| Crystal | Symmetry | Case | Theory | Remark | Result |
|---|---|---|---|---|---|
| Sr2GaMnO5F | Pmmm | +1.5% shear, axes [100] and [001] | r2SCAN meta-GGA | not the ground state; doubtful | DOS near EF (about ±0.2 eV) 0.041 states/eV per atom; spin polarization near EF -12.76 % |
| TiTaO4 | P-421m | -2.25% biaxial strain in the (001) plane, other dimensions held | MACE-MPA-0 (machine-learned potential) | - | E_strain 16.82 meV/atom; mean biaxial stress (tension positive) -11.19 GPa |
| MgLa2O4 | I4/mmm | +0.8% [110] uniaxial strain | PBE+rVV10L | - | me* 0.58 m₀ |
| HfVSiGe | Pmm2 | (001) plane strained biaxially by +3.6% | DFT (PBEsol) | - | mean atomic volume 16.3 A^3/atom |